{"formula": "HfMn6GaSn5", "sg": "P-6m2", "xc": "DFT-r2SCAN", "bulk modulus K [GPa]": 69}
{"formula": "Fe3Co2NiSi2", "sg": "P42/mcm", "xc": "DFT-r2SCAN", "bulk modulus K [GPa]": 217}
{"formula": "WSb2O6", "sg": "Fmm2", "xc": "DFT-r2SCAN", "bulk modulus K [GPa]": 55}
{"formula": "monoclinic lanthanum cobalt manganese oxide", "xc": "r2SCAN+U", "bulk modulus K [GPa]": 165}
{"formula": "ScMgB4", "sg": "P6/mmm", "xc": "DFT-r2SCAN", "bulk modulus K [GPa]": 171}
{"formula": "Ba2Ni2Cu", "sg": "Cm", "xc": "DFT-r2SCAN", "bulk modulus K [GPa]": 29}
{"formula": "ScGa7N8", "sg": "Cm", "xc": "DFT-r2SCAN", "bulk modulus K [GPa]": 187}
{"formula": "bismuth arsenide", "sg": "R3m", "xc": "r2SCAN+D4", "bulk modulus K [GPa]": 44}
{"formula": "NbNCl", "sg": "Pmmn", "xc": "DFT-r2SCAN", "bulk modulus K [GPa]": 40}
{"formula": "HfTiTa2Al3", "sg": "P-6m2", "xc": "DFT-r2SCAN", "bulk modulus K [GPa]": 150}
{"formula": "K2PtTe", "sg": "P63/mmc", "xc": "r2SCAN+rVV10", "bulk modulus K [GPa]": 31}
{"formula": "Cs4Cd2GeSiTe8", "sg": "P-42m", "xc": "r2SCAN+rVV10", "bulk modulus K [GPa]": 20}
{"formula": "bismuth oxytelluride", "sg": "I4/mmm", "xc": "r2SCAN+rVV10", "bulk modulus K [GPa]": 84}
{"formula": "Ti3VB6", "sg": "Amm2", "xc": "DFT-r2SCAN", "bulk modulus K [GPa]": 256}
{"formula": "Cu3Sc7Ge4W12S42", "sg": "P1", "xc": "DFT-r2SCAN", "bulk modulus K [GPa]": 53}
{"formula": "CuAsS2", "sg": "Pnma", "xc": "DFT-r2SCAN", "bulk modulus K [GPa]": 36}